Formula & Case & Theory & Remark & Result \\
\hline
a-InGaZnO (In:Ga:Zn = 1:3:2) & Zn atom (bonded to 5 O and 1 H; to 6 O without the defect; 2.12 Å from the defect) at an O vacancy holding one H (charge +1; as H on metal; the missing O was bonded to 1 Ga and 3 Zn; nearest metals Ga at 1.7 Å, Zn at 2.1 Å, Zn at 2.1 Å, Zn at 2.3 Å and Ga at 3.0 Å) & r2SCAN meta-GGA & not checked against measurements; a learned potential made the glass; without the cell's charged background, about 0.2 eV higher per unit of positive charge; with the core hole its sign may differ & initial-state Zn 1s binding-energy shift (relative to its element's mean in the defect-free film) 0.05 eV; initial-state Zn 1s binding-energy shift (relative to the same atom without the defect) 0.52 eV \\
Ga-Zn-O in the amorphous phase (Ga:Zn at. ratio 1:1) & Zn atom (bonded to 4 O; 3.87 Å from the defect) at interstitial H (charge -1; as a hydroxyl; nearest metals Ga at 2.4 Å, Zn at 2.4 Å, Zn at 2.7 Å, Zn at 3.1 Å and Zn at 3.2 Å) & r2SCAN meta-GGA & not checked against measurements; a learned potential made the glass; metals trap two of the electrons, and in HSE06 such forms are almost never as stable as charge +1; includes a lasting rearrangement of the glass; without the cell's charged background, about 0.2 eV higher per unit of positive charge; with the core hole its sign may differ & initial-state Zn 1s binding-energy shift (relative to its element's mean in the defect-free film) -0.55 eV; initial-state Zn 1s binding-energy shift (relative to the same atom without the defect) -0.01 eV \\
In-Zn-O in the amorphous phase (In:Zn at. ratio 1:3) & Zn atom (bonded to 5 O; 3.91 Å from the defect) at an O vacancy holding one H (charge -1; as H on metal; the missing O was bonded to 1 In and 3 Zn; nearest metals In at 1.4 Å, Zn at 1.8 Å, Zn at 2.1 Å, Zn at 2.7 Å and Zn at 3.3 Å) & r2SCAN meta-GGA & not checked against measurements; a learned potential made the glass; it may ionize in a larger cell; metals trap two of the electrons, and in HSE06 such forms are almost never as stable as charge +1; without the cell's charged background, about 0.2 eV higher per unit of positive charge; with the core hole its sign may differ & initial-state Zn 1s binding-energy shift (relative to its element's mean in the defect-free film) -0.38 eV; initial-state Zn 1s binding-energy shift (relative to the same atom without the defect) -0.11 eV \\
non-crystalline InGaZnO₄ formed by cooling at 270 kelvin per picosecond & Zn atom (bonded to 5 O; 3.59 Å from the defect) at an O vacancy (charge 0; the missing O was bonded to 1 Ga and 2 Zn; nearest metals Ga at 1.5 Å, Zn at 1.7 Å, Zn at 1.9 Å, Ga at 2.7 Å and Ga at 2.7 Å) & r2SCAN meta-GGA & not checked against measurements; a learned potential made the glass; includes a lasting rearrangement of the glass; with the core hole its sign may differ & initial-state Zn 1s binding-energy shift (relative to its element's mean in the defect-free film) -0.01 eV; initial-state Zn 1s binding-energy shift (relative to the same atom without the defect) 0.01 eV \\
a-InGaZnO (In:Ga:Zn = 3:1:2) & Zn atom (bonded to 4 O; to 5 O without the defect; 2.52 Å from the defect) at interstitial H (charge +1; as a hydroxyl; nearest metals In at 2.5 Å, Zn at 2.5 Å, Zn at 2.5 Å, Ga at 2.7 Å and Ga at 3.0 Å) & r2SCAN meta-GGA & not checked against measurements; a learned potential made the glass; without the cell's charged background, about 0.2 eV higher per unit of positive charge; with the core hole its sign may differ & initial-state Zn 1s binding-energy shift (relative to its element's mean in the defect-free film) -0.07 eV; initial-state Zn 1s binding-energy shift (relative to the same atom without the defect) 0.06 eV \\
amorphous In-Ga-Zn oxide (In:Ga:Zn = 2:1:1) & Zn atom (bonded to 4 O; to 5 O without the defect; 3.06 Å from the defect) at interstitial H (charge +1; as a hydroxyl; nearest metals Zn at 2.3 Å, Ga at 2.4 Å, Zn at 2.9 Å, Zn at 3.0 Å and In at 3.0 Å) & r2SCAN meta-GGA & not checked against measurements; a learned potential made the glass; the structure isn't a minimum in HSE06; without the cell's charged background, about 0.2 eV higher per unit of positive charge; with the core hole its sign may differ & initial-state Zn 1s binding-energy shift (relative to its element's mean in the defect-free film) 0.15 eV; initial-state Zn 1s binding-energy shift (relative to the same atom without the defect) -0.02 eV \\
a-InGaZnO (In:Ga:Zn = 3:1:1) & Zn atom (bonded to 4 O; 2.68 Å from the defect) at interstitial H (charge +1; as a hydroxyl; nearest metals In at 2.6 Å, Zn at 2.7 Å, In at 2.7 Å, Ga at 2.7 Å and In at 2.8 Å) & r2SCAN meta-GGA & not checked against measurements; a learned potential made the glass; without the cell's charged background, about 0.2 eV higher per unit of positive charge; with the core hole its sign may differ & initial-state Zn 1s binding-energy shift (relative to its element's mean in the defect-free film) -0.02 eV; initial-state Zn 1s binding-energy shift (relative to the same atom without the defect) 0.13 eV \\
a-InGaZnO (In:Ga:Zn = 5:1:6) & Zn atom (neighbours O at 1.91, 1.94 and 2.01 Å; H at 1.68 Å; nearest metal Zn at 2.91 Å; 1.68 Å from the defect) at interstitial H (charge -1; as H on metal; nearest metals Zn at 1.7 Å, In at 2.0 Å, In at 2.8 Å, In at 3.0 Å and Zn at 3.1 Å) & r2SCAN meta-GGA & not checked against measurements; a learned potential made the glass; usually not the lowest form at this charge; without the cell's charged background, about 0.2 eV higher per unit of positive charge; with the core hole its sign may differ & initial-state Zn 1s binding-energy shift (relative to its element's mean in the defect-free film) 0.32 eV; initial-state Zn 1s binding-energy shift (relative to the same atom without the defect) 0.20 eV \\
a-InGaZnO (In:Ga:Zn = 2:1:3) & Zn atom (bonded to 4 O; 3.06 Å from the defect) at interstitial H (charge -1; as a hydroxyl; nearest metals Zn at 2.4 Å, Zn at 2.5 Å, In at 2.6 Å, In at 2.6 Å and In at 2.7 Å) & r2SCAN meta-GGA & not checked against measurements; a learned potential made the glass; metals trap two of the electrons, and in HSE06 such forms are almost never as stable as charge +1; includes a lasting rearrangement of the glass; without the cell's charged background, about 0.2 eV higher per unit of positive charge; with the core hole its sign may differ & initial-state Zn 1s binding-energy shift (relative to its element's mean in the defect-free film) -0.24 eV; initial-state Zn 1s binding-energy shift (relative to the same atom without the defect) -0.16 eV \\
amorphous In-Ga-Zn oxide (In:Ga:Zn = 1:3:6) & Zn atom (bonded to 4 O; 3.06 Å from the defect) at an O vacancy (charge 0; the missing O was bonded to 1 Ga and 3 Zn; nearest metals Zn at 1.5 Å, Zn at 1.6 Å, Zn at 1.9 Å, Ga at 2.6 Å and Zn at 3.1 Å) & r2SCAN meta-GGA & not checked against measurements; a learned potential made the glass; includes a lasting rearrangement of the glass; with the core hole its sign may differ & initial-state Zn 1s binding-energy shift (relative to its element's mean in the defect-free film) 0.16 eV; initial-state Zn 1s binding-energy shift (relative to the same atom without the defect) 0.25 eV \\
Ga-Zn-O in the amorphous phase (Ga:Zn at. ratio 1:5) & Zn atom (bonded to 4 O; 2.78 Å from the defect) at interstitial H (charge +1; as a hydroxyl; nearest metals Zn at 2.6 Å, Zn at 2.7 Å, Zn at 2.8 Å, Zn at 3.0 Å and Zn at 3.0 Å) & r2SCAN meta-GGA & not checked against measurements; a learned potential made the glass; includes a lasting rearrangement of the glass; without the cell's charged background, about 0.2 eV higher per unit of positive charge; with the core hole its sign may differ & initial-state Zn 1s binding-energy shift (relative to its element's mean in the defect-free film) 0.19 eV; initial-state Zn 1s binding-energy shift (relative to the same atom without the defect) 0.27 eV \\
a-InGaZnO (In:Ga:Zn = 4:2:3) & Zn atom (bonded to 4 O; 3.52 Å from the defect) at an O vacancy holding one H (charge -1; as H on metal; the missing O was bonded to 2 In and 2 Ga; nearest metals In at 1.5 Å, Zn at 1.7 Å, In at 2.3 Å, Ga at 2.8 Å and Ga at 3.7 Å) & r2SCAN meta-GGA & not checked against measurements; a learned potential made the glass; metals trap two of the electrons, and in HSE06 such forms are almost never as stable as charge +1; without the cell's charged background, about 0.2 eV higher per unit of positive charge; with the core hole its sign may differ & initial-state Zn 1s binding-energy shift (relative to its element's mean in the defect-free film) 0.41 eV; initial-state Zn 1s binding-energy shift (relative to the same atom without the defect) 0.07 eV \\
a-InGaZnO (In:Ga:Zn = 1:1:4) & Zn atom (bonded to 4 O; 3.24 Å from the defect) at an O vacancy (charge 0; the missing O was bonded to 1 In, 1 Ga and 1 Zn; nearest metals In at 1.9 Å, Zn at 2.0 Å, Ga at 2.0 Å, Zn at 3.2 Å and Zn at 3.3 Å) & r2SCAN meta-GGA & not checked against measurements; a learned potential made the glass; it may ionize in a larger cell; with the core hole its sign may differ & initial-state Zn 1s binding-energy shift (relative to its element's mean in the defect-free film) 0.10 eV; initial-state Zn 1s binding-energy shift (relative to the same atom without the defect) 0.06 eV \\
In-Zn-O in the amorphous phase (In:Zn at. ratio 1:1) & Zn atom (bonded to 4 O and 1 H; to 4 O without the defect; 2.01 Å from the defect) at interstitial H (charge -1; as H on metal; nearest metals Zn at 1.8 Å, In at 1.9 Å, Zn at 2.0 Å, Zn at 3.0 Å and In at 3.1 Å) & r2SCAN meta-GGA & not checked against measurements; a learned potential made the glass; it may ionize in a larger cell; usually not the lowest form at this charge; without the cell's charged background, about 0.2 eV higher per unit of positive charge; with the core hole its sign may differ & initial-state Zn 1s binding-energy shift (relative to its element's mean in the defect-free film) -0.20 eV; initial-state Zn 1s binding-energy shift (relative to the same atom without the defect) 0.02 eV \\
amorphous In-Zn oxide (In:Zn = 1:5) & Zn atom (bonded to 5 O; 3.98 Å from the defect) at an O vacancy holding one H (charge +1; as H on metal; the missing O was bonded to 1 In and 4 Zn; nearest metals Zn at 1.8 Å, Zn at 2.2 Å, In at 2.2 Å, Zn at 2.6 Å and Zn at 2.7 Å) & r2SCAN meta-GGA & not checked against measurements; a learned potential made the glass; without the cell's charged background, about 0.2 eV higher per unit of positive charge; with the core hole its sign may differ & initial-state Zn 1s binding-energy shift (relative to its element's mean in the defect-free film) 0.20 eV; initial-state Zn 1s binding-energy shift (relative to the same atom without the defect) 0.12 eV \\
amorphous In-Ga-Zn oxide (In:Ga:Zn = 1:1:2) & Zn atom (bonded to 5 O; to 4 O without the defect; 2.92 Å from the defect) at interstitial H (charge +1; as a hydroxyl; nearest metals Zn at 2.5 Å, Zn at 2.6 Å, Zn at 2.6 Å, Zn at 2.9 Å and Zn at 3.0 Å) & r2SCAN meta-GGA & not checked against measurements; a learned potential made the glass; includes a lasting rearrangement of the glass; without the cell's charged background, about 0.2 eV higher per unit of positive charge; with the core hole its sign may differ & initial-state Zn 1s binding-energy shift (relative to its element's mean in the defect-free film) 0.09 eV; initial-state Zn 1s binding-energy shift (relative to the same atom without the defect) -0.20 eV \\
a-InGaZnO (In:Ga:Zn = 2:2:1) & Zn atom (bonded to 4 O; 2.55 Å from the defect) at interstitial H (charge -1; as a hydroxyl; nearest metals Zn at 2.4 Å, Zn at 2.5 Å, In at 2.8 Å, In at 2.9 Å and In at 2.9 Å) & r2SCAN meta-GGA & not checked against measurements; a learned potential made the glass; metals trap two of the electrons, and in HSE06 such forms are almost never as stable as charge +1; includes a lasting rearrangement of the glass; without the cell's charged background, about 0.2 eV higher per unit of positive charge; with the core hole its sign may differ & initial-state Zn 1s binding-energy shift (relative to its element's mean in the defect-free film) -0.16 eV; initial-state Zn 1s binding-energy shift (relative to the same atom without the defect) -0.06 eV \\
a-InGaZnO (In:Ga:Zn = 1:2:1) & Zn atom (neighbours O at 1.93, 1.99, 2.00 and 2.01 Å; nearest metal Ga at 3.03 Å), quenched, defect-free, sample ID 1 & r2SCAN meta-GGA & not checked against measurements; a learned potential made the glass & initial-state Zn 1s binding-energy shift (relative to its element's mean in the defect-free film) 0.04 eV \\
a-InGaZnO (In:Ga:Zn = 5:1:3) & Zn atom (bonded to 5 O; 3.83 Å from the defect) at an O vacancy holding one H (charge +1; as H on metal; the missing O was bonded to 3 In and 1 Ga; nearest metals Ga at 1.8 Å, In at 2.2 Å, In at 2.3 Å, In at 2.3 Å and In at 3.4 Å) & r2SCAN meta-GGA & not checked against measurements; a learned potential made the glass; without the cell's charged background, about 0.2 eV higher per unit of positive charge; with the core hole its sign may differ & initial-state Zn 1s binding-energy shift (relative to its element's mean in the defect-free film) -0.06 eV; initial-state Zn 1s binding-energy shift (relative to the same atom without the defect) 0.06 eV \\